Simulation summary

hydrogen–silver neutral-atom pair in isolation, state: lowest found, ratio: interaction energy / unscreened nuclear repulsion energy; scalar-relativistic r2SCAN (remark: not checked against measurements); V(r)/[Z₁Z₂e²/(4πε₀r)] at a separation of 0.05 Å 0.653; V(r)/[Z₁Z₂e²/(4πε₀r)] at a separation of 0.07 Å 0.571; V(r)/[Z₁Z₂e²/(4πε₀r)] at a separation of 0.1 Å 0.475; V(r)/[Z₁Z₂e²/(4πε₀r)] at a separation of 0.125 Å 0.410; V(r)/[Z₁Z₂e²/(4πε₀r)] at a separation of 0.15 Å 0.357; V(r)/[Z₁Z₂e²/(4πε₀r)] at a separation of 0.2 Å 0.280
neon–silicon neutral-atom pair in isolation, state: lowest found, ratio: interaction energy / unscreened nuclear repulsion energy; scalar-relativistic r2SCAN (remark: not checked against measurements); V(r)/[Z₁Z₂e²/(4πε₀r)] at a separation of 0.35 Å 0.164; V(r)/[Z₁Z₂e²/(4πε₀r)] at a separation of 0.4 Å 0.134; V(r)/[Z₁Z₂e²/(4πε₀r)] at a separation of 0.45 Å 0.112; V(r)/[Z₁Z₂e²/(4πε₀r)] at a separation of 0.5 Å 0.0956; V(r)/[Z₁Z₂e²/(4πε₀r)] at a separation of 0.6 Å 0.0741; V(r)/[Z₁Z₂e²/(4πε₀r)] at a separation of 0.7 Å 0.0517